1. IrCl(CO)2 adsorbed on Si-terminated IrSi(011) (axes b < a < c): rev-vdW-DF2 shortest bond from adsorbate Ir to surface Si 2.27 Å, shortest bond from adsorbate Ir to surface Ir 2.78 Å, shortest bond from adsorbate Cl to surface Si 2.18 Å, longest Ir-C bond length within the adsorbate 1.90 Å, C-O bond length within the adsorbate 1.15 Å, Ir-Cl bond length within the adsorbate 2.71 Å
2. fragmentation of an isolated Ir(SiH3)(CO)2 molecule into Ir(SiH3)(CO)⁻ and CO upon electron attachment: r2SCAN-D4//ωB97X-D3(BJ) (remark: not checked against measurements; includes a large, rough spin-orbit shift) thermochemical threshold energy at 0 K 0.28 eV
3. conversion of aqueous [Pt(OH)6]²⁻ to [PtCl(OH)5]²⁻ and H2O by H⁺ and Cl⁻ ions: LC-ωPBE-D3(BJ)/SMD//B3LYP-D4 with no outer waters and a literature proton hydration energy (remark: not checked against measurements, and ωB97M-V/SMD's mean absolute error on binding constants is 8.1 log units) log10 of the equilibrium constant at 25 °C 17.2
4. neutral Na atom interacting with a neutral Fe atom in vacuum, in the lowest electronic state located: scalar-relativistic r2SCAN highest occupied orbital energy (1.6 Å apart) -3.61 eV, highest occupied orbital energy (1.8 Å apart) -3.35 eV, highest occupied orbital energy (2 Å apart) -3.05 eV, highest occupied orbital energy (2.2 Å apart) -2.78 eV, highest occupied orbital energy (2.4 Å apart) -2.55 eV